First-principles data

When a surface Ru atom (bonded to 9 Ru, and to N of the adsorbate; 0.1 Å above the adsorbate-free surface's top heavy atom; one of 2 alike) beside intact adsorbed N2O on bare (0001)-oriented ruthenium surface (adsorbate coverage of 0.99 per nm²) is calculated with RPBE ΔSCF on r2SCAN+rVV10 geometries (remark: at best metastable, as a reacted form is lower), the BE(Ru 3d5/2) relative to the Fermi edge with single-line experimental calibration is 279.82 eV and the E_B(Ru 3d5/2) − E_B(substrate Ru 3d5/2) is -0.17 eV.